Simulation summary

Formula	Space group	System	Method	Result
2H-WTe2	P63/mmc	+2.4% biaxial strain in the (0001) plane	r²SCAN+rVV10	lowest zone-center optical phonon frequency (negative if imaginary) 21.20 1/cm
LiO	P42/mnm	at 12 GPa	r²SCAN+D3(BJ)-ATM	static εr 9.8